DFT results

- ruthenium metal (Ru) [P6$_{3}$/mmc], periodically ordered alloy containing 1 Cr_Ru per 16 Ru lattice sites, Ru$_{15}$Cr (P$\bar{6}$m2), uncharged cell, stretched in the [0001] direction with all other strains free to relax: r²SCAN true tensile stress (at 15% tensile strain) 35.7 GPa